First-principles data

Crystal, Space group, System, Functional, Remark, Result
α-Al2O3, -, "Mg-on-Al substitution, charge +1, spin 1, about C1 symmetry, nucleus: O with 4 Al at 1.88 to 2.04 Å, 7.21 Å from the atom with the most spin", r2SCAN on HSE06 geometries, in a test radical the isotropic part was over 25% off the all-electron value, ¹⁷O A_iso -14.9 MHz; uniaxial hyperfine constant b of the oxygen-17 nucleus (A∥ = a + 2b) -16.1 MHz
monoclinic ZrO2, P21/c, "Cl on O's site next to Sr on Zr's site, charge -2, spin 1/2, on the O site with 3 Zr at a mean 2.09 Å, about C1 symmetry, nucleus: O with 4 Zr at 2.11 to 2.40 Å, 2.14 Å from the atom with the most spin", r2SCAN on HSE06 geometries, in a test radical the isotropic part was over 25% off the all-electron value, ¹⁷O A_iso -1.70 MHz; uniaxial hyperfine constant b of the oxygen-17 nucleus (A∥ = a + 2b) -5.46 MHz
baddeleyite-type HfO2, -, "N–Ca defect pair (N_O–Ca_Hf), charge -2, spin 1/2, on the O site with 4 Hf at a mean 2.20 Å, about C1 symmetry, nucleus: O with 4 Hf at 2.11 to 2.30 Å, 2.6 Å from the atom with the most spin", DFT-HSE06, -, ¹⁷O A_iso -12.2 MHz; uniaxial hyperfine constant b of the oxygen-17 nucleus (A∥ = a + 2b) -4.53 MHz; net unpaired spin inside the atomic Voronoi polyhedron 0.025 electrons; PAW-sphere s spin population of the atom 0.002 electrons; p-projected spin magnetization within the atom's PAW sphere 0.021 electrons
α-quartz SiO2, P3221, "Tc-on-Si substitution, charge -1, spin 2, about C2 symmetry, nucleus: O with 2 Si at 1.60 to 1.61 Å, 3.98 Å from the atom with the most spin, mean of 2 alike", DD-PBE0 on HSE06 geometries, -, ¹⁷O A_iso -0.59 MHz; uniaxial hyperfine constant b of the oxygen-17 nucleus (A∥ = a + 2b) -0.21 MHz; ¹⁷O NQCC -5.38 MHz; net unpaired spin inside the atomic Voronoi polyhedron 0.002 electrons
rutile TiO2, -, "Co-on-Ti substitution, charge +2, spin 3/2, about Cs symmetry, nucleus: O with 3 Ti at 1.93 to 2.01 Å, 2.78 Å from the atom with the most spin", PBEsol on HSE06 geometries, "a lower, rearranged state exists", ¹⁷O A_iso -2.47 MHz; uniaxial hyperfine constant b of the oxygen-17 nucleus (A∥ = a + 2b) 1.59 MHz; ¹⁷O NQCC 0.99 MHz; net unpaired spin inside the atomic Voronoi polyhedron 0.056 electrons
rock-salt MgO, -, "Li–Ga defect pair (Li_Mg–Ga_Mg), charge +1, spin 1/2, about Cs symmetry, nucleus: O with 5 Mg at 2.14 to 2.22 Å and 1 Li at 2.31 Å, with the most spin", r2SCAN on HSE06 geometries, "HSE06, which gave the structure, may spread the hole too far; in a test radical the isotropic part was over 25% off the all-electron value", ¹⁷O A_iso -52.6 MHz; uniaxial hyperfine constant b of the oxygen-17 nucleus (A∥ = a + 2b) -67.8 MHz
zircon-type HfSiO4, -, "Y–N defect pair (Y_Hf–N_O), charge 0, spin 1, about Cs symmetry, nucleus: O with 1 Si at 1.58 Å, 1 Hf at 2.13 Å and 1 Y at 2.38 Å, 2.61 Å from the atom with the most spin", DD-PBE0 on HSE06 geometries, -, ¹⁷O A_iso -2.95 MHz; uniaxial hyperfine constant b of the oxygen-17 nucleus (A∥ = a + 2b) -2.66 MHz; ¹⁷O NQCC -3.16 MHz; net unpaired spin inside the atomic Voronoi polyhedron 0.040 electrons
α-quartz GeO2, P3121, "Y on Ge's site next to a vacancy of O, charge 0, spin 1/2, about C1 symmetry, nucleus: O with 2 Ge at 1.72 to 1.76 Å, 5.28 Å from the atom with the most spin", DD-PBE0 on HSE06 geometries, this charge is never the stable one, ¹⁷O A_iso -2.34 MHz; uniaxial hyperfine constant b of the oxygen-17 nucleus (A∥ = a + 2b) -0.85 MHz; ¹⁷O NQCC -7.85 MHz; net unpaired spin inside the atomic Voronoi polyhedron 0.004 electrons